Simulation summary

According to DFT-r2SCAN, Zn2SnO4 (P4122) with Ce on 12.5% of the Sn sites (1.5×10²¹ cm⁻³) (periodic array of neutral dopants, at the undoped r2SCAN lattice, site symmetry 2) (remark: not checked against measurements) has a mean NN distance d<sub>NN</sub> of Ce of 2.239 Å, a shortest bond length around Ce of 2.155 Å, a length of the longest bond between cerium and its nearest neighbours of 2.314 Å, a Ce displacement from the substitutional site of 0.13 Å and an avg. NN bond length of the replaced host atom (undoped) of 2.076 Å.